Simulation summary

Within PET-MAD-S 1.6 (machine-learned potential), Ga5N4Sb (R3m) is found to have a shear modulus (Hill average) of 39.20 GPa, a Young's modulus (Hill average) of 103.8 GPa, an elastic constant C11 of 240.7 GPa, an elastic constant C12 of 94.40 GPa, an elastic constant C13 of 17.68 GPa and an elastic constant C33 of 174.0 GPa.

Within SevenNet-l3i5 (machine-learned potential), Cu<sub>2</sub>MgGeSe<sub>4</sub> (#82) is found to have a shear modulus (Hill average) of 18.41 GPa, a Young's modulus (Hill average) of 49.90 GPa, an elastic constant C11 of 73.66 GPa, an elastic constant C12 of 49.27 GPa, an elastic constant C13 of 49.89 GPa and an elastic constant C33 of 72.80 GPa.